DFT results

rev-vdW-DF2 predicts that the conversion of adsorbed CH2CH and adsorbed oxygen into adsorbed C2H2 and adsorbed OH on W(110) (remark: not checked against measurements) has a reaction energy relative to isolated adsorbed species, without coadsorbate interactions of -0.02 eV.
RPBE//rev-vdW-DF2 predicts that the elementary step CH3CH(CH3)CHC(CH3)CH3* + * → CH3C(CH3)CHC(CH3)CH3* + H* on Ru(10-15) (remark: not checked against measurements) has a reaction energy relative to isolated adsorbed species, without coadsorbate interactions of -0.48 eV.
RPBE//rev-vdW-DF2 predicts that the decomposition of surface-bound SiH3SiH2 to surface-bound SiH3 and SiH2 on silicon-terminated NbSi2(10-12) (remark: not checked against measurements) has a reaction energy relative to isolated adsorbed species, without coadsorbate interactions of -0.38 eV.
optB88-vdW//r2SCAN+rVV10 predicts that the reaction F* + H2 → H* + HF on F-covered TiN(111) with all sites of the next N plane occupied by F (surface cell area 0.93 nm²) (remark: not checked against measurements; the gaseous product is hardly bound there) has a ΔE_r for forming the adsorbed products from the non-interacting reactants of 1.84 eV.
r2SCAN+rVV10//rev-vdW-DF2 gives the reaction MoOI* → MoO* + I* on Mo(111) (remark: this method puts whole depositions too far uphill) a reaction energy relative to isolated adsorbed species, without coadsorbate interactions of -0.07 eV.
RPBE//rev-vdW-DF2 gives the elementary step Ta(CH3)3Cl2* + AlCl3* → Ta(CH3)3Cl* + AlCl4* on Al-terminated Al3Ta(110) (remark: this method puts whole depositions too far uphill; an adsorbed state has a lower form, perhaps behind a barrier) a reaction energy relative to isolated adsorbed species, without coadsorbate interactions of -0.70 eV.
rev-vdW-DF2//r2SCAN+rVV10 gives the reaction O-H* + Ru(EtCp)(dmpd) → O-Ru(EtCp)* + Hdmpd (Ru(EtCp)(dmpd) = (2,4-dimethylpentadienyl)(ethylcyclopentadienyl)ruthenium) at a full inhibitor layer of bis(dimethylamino)dimethylsilane (bound by SiMe2(NMe2)2 + H* → SiC4H12N* + C2H7N; 2.1 per nm²), less one molecule per cell, on a-SiO2 with an OH site density of 4.1 sites/nm² (surface cell area 1.45 nm²) (remark: not checked against measurements; one patch of a glass that a learned potential made; the reference layer relaxed to a lower form; the slab has a lower form) a ΔE_r for forming the adsorbed products from the non-interacting reactants of 0.22 eV and a reaction energy to the fully separated products, referenced to the separated reactants of 1.28 eV.
RPBE//rev-vdW-DF2 predicts that the dissociation of adsorbed AlH(CH3)2 into adsorbed AlH(CH3) and CH3 on Al-terminated θ-CuAl2(001) with 2.2 preadsorbed acetylacetonate ligands per nm² (1.83 nm² cell, acac: acetylacetonate) (remark: this method puts whole depositions too far uphill; the surface itself rearranges; the layer rearranges into a lower form than its reference; the layer rearranges into a higher form than its reference, and a lower one may exist; the layer has a lower arrangement that the search missed) has a reaction energy relative to isolated adsorbed species, without coadsorbate interactions of 0.36 eV.
PBE0-D3(BJ) on r2SCAN+rVV10 geometries gives the reaction Si-H + HF → Si-F + H2 of one molecule with one Si-H bond in SiN:H (amorphous, H content 20 at.%, model Si44N62H26) (single 1.47 Å bond chosen as typical, d(Si–H) = 1.47 Å and d(Si–N) = 1.72, 1.75, 1.85 Å at the attacked Si, leaving H coordinated to 1 Si) (remark: the same calculation in r2SCAN+rVV10 missed its lab check on reaction energies; the glass is a bond-switching model) a reaction energy (relative to the gas-phase molecule and pristine glass, by-product in the gas phase, negative if exothermic) of -1.20 eV.
RPBE//rev-vdW-DF2 gives the reaction O2* → 2 O* on Ir(111) precovered with 1.2 (MeCp) per nm² (supercell area of 1.61 nm²) (remark: not checked against measurements) a reaction energy relative to isolated adsorbed species, without coadsorbate interactions of -2.02 eV.
optB88-vdW//rev-vdW-DF2 predicts that C2H4(ads) → CH2CH(ads) + H(ads) on Si-terminated NiSi2(111) (remark: not checked against measurements) has a reaction energy relative to isolated adsorbed species, without coadsorbate interactions of 0.38 eV.
RPBE//rev-vdW-DF2 gives the reaction RhCp(CO)* → Rh(Cp)* + CO* on Al/Rh-terminated RhAl(110) (remark: this method puts whole depositions too far uphill) a reaction energy relative to isolated adsorbed species, without coadsorbate interactions of -0.23 eV.
rev-vdW-DF2 gives the conversion of adsorbed RhF6 and adsorbed zinc into adsorbed RhF5 and adsorbed ZnF on Rh(111) (remark: this method puts whole depositions too far uphill) a reaction energy relative to isolated adsorbed species, without coadsorbate interactions of -1.78 eV.
rev-vdW-DF2//r2SCAN+rVV10 predicts that the reaction O-H* + HfCp(NMe2)3 → O-Hf(C5H5)(NMe2)2* + HNMe2 (HfCp(NMe2)3 = (cyclopentadienyl)tris(dimethylamido)hafnium) at a full inhibitor layer of 3-hexyne (bound by hexyne + H* → C6H11*; 2.5 per nm²), less one molecule per cell, on a-HfO2 with an OH site density of 6.7 sites/nm² (surface cell area 1.19 nm²) (remark: not checked against measurements; a spectator ligand has slipped on or left its metal; one patch of a glass that a learned potential made) has a ΔE_r for forming the adsorbed products from the non-interacting reactants of -0.68 eV.
RPBE//rev-vdW-DF2 gives the reaction SiCl3F* → SiCl2F* + Cl* on Ni/Si-terminated NiSi(111) (remark: not checked against measurements) a reaction energy relative to isolated adsorbed species, without coadsorbate interactions of -1.25 eV.
optB88-vdW//r2SCAN+rVV10 predicts that the reaction N-H* + Hf(NEtMe)4 → N-Hf(NEtMe)3* + HNEtMe (Hf(NEtMe)4 = tetrakis(ethylmethylamido)hafnium) at a full inhibitor layer of acetylacetone (enol) (bound by Hacac + NH2* → C5H7O2* + NH3; 3.4 per nm²), less one molecule per cell, on amorphous Si3N4 with 4.3 NH2 and 4.3 NH per nm² (1.16 nm² cell) (remark: not checked against measurements; its edge-sharing tetrahedra may be unusually reactive; one patch of a glass that a learned potential made; the slab has a lower form) has a ΔE_r for forming the adsorbed products from the non-interacting reactants of 1.16 eV and a reaction energy to the fully separated products, referenced to the separated reactants of 0.93 eV.
ωB97M-V//r2SCAN+rVV10 predicts that the reaction BH3(g) + H* → BH2* + H2(g) (exchange with a surface group; the two bonds swap partners) at a surface Ge atom on H-terminated Ge(001)-(2×1) (2.56 nm² supercell) (remark: not checked against measurements) has a reaction energy with both reactants and products at infinite separation of 0.00 eV.
HSE06-D3(BJ)//r2SCAN+rVV10 with a CCSD(T) cluster correction predicts that the reaction SiH3(g) + Cl* → SiH3Cl(g) (abstraction by a radical) at a surface Si atom that is rebonded to a step on Cl-terminated Si(001)-(2×1) stepped surface whose SB step edges are rebonded (4.73 nm² supercell) (remark: not checked against measurements) has a reaction energy with both reactants and products at infinite separation of -0.55 eV, a reaction energy from separated reactants to adsorbed products, before desorption of -0.96 eV and an energy of desorption of the gaseous product of 0.41 eV.
optB88-vdW//r2SCAN+rVV10 predicts that the reaction O-H* + Mo(NMe2)4 → O-Mo(NMe2)3* + HNMe2 (Mo(NMe2)4 = tetrakis(dimethylamido)molybdenum) at a full inhibitor layer of bis(dimethylamino)dimethylsilane (bound by SiMe2(NMe2)2 + H* → SiC4H12N* + C2H7N; 1.8 per nm²) on a-Al2O3 with an OH site density of 7.2 sites/nm² (surface cell area 1.11 nm²) (remark: not checked against measurements; its electronic state is in doubt; one patch of a glass that a learned potential made; the slab has a lower form) has a ΔE_r for forming the adsorbed products from the non-interacting reactants of -0.11 eV.
rev-vdW-DF2 gives the surface reaction CH3N(C)CH_ads → CH3NC_ads + CH_ads over Co(0001) (remark: not checked against measurements) a reaction energy relative to isolated adsorbed species, without coadsorbate interactions of -0.52 eV.
RPBE//rev-vdW-DF2 gives the elementary step CHNH2* + * → CNH2* + H* on Cu(111) (remark: not checked against measurements) a reaction energy relative to isolated adsorbed species, without coadsorbate interactions of 0.20 eV.
r2SCAN+rVV10//rev-vdW-DF2 gives Co(CH2CHCH2)(CO)(a) → Co(CO)(a) + CH2CHCH2(a), CoSi2(110), Co/Si termination (remark: this method puts whole depositions too far uphill) a reaction energy relative to isolated adsorbed species, without coadsorbate interactions of -1.43 eV.
r2SCAN+rVV10//rev-vdW-DF2 predicts that the reaction Al(CH3)(Cp)* → Al(CH3)* + (Cp)* on Al/Ir-terminated IrAl(110) (remark: this method puts whole depositions too far uphill) has a reaction energy relative to isolated adsorbed species, without coadsorbate interactions of 0.27 eV.
optB88-vdW//rev-vdW-DF2 predicts that MoOCl2(ad) → MoCl2(ad) + O(ad) on β-Mo2N(001) (Mo/N-terminated) (remark: this method puts whole depositions too far uphill) has a reaction energy relative to isolated adsorbed species, without coadsorbate interactions of 0.38 eV.